Task: estimate the HSE06 result for As1 Sc3 Te3 in P2$_1$/m, no. 11.
Answer: free path beyond which half of the heat is carried at 300 K by the Boltzmann equation in HSE06 36.7 nm and share of the heat-carrying phonons' scattering that is by four-phonon collisions at 300 K by the Boltzmann equation in HSE06 5.3 %

When ZnGeAs2 (I-42d) is measured, the band gap is 1.16 eV (chalcopyrite).
Q: What does HSE06 give for chalcopyrite zinc germanium arsenide?
A: The calculated band gap is 1.04 eV.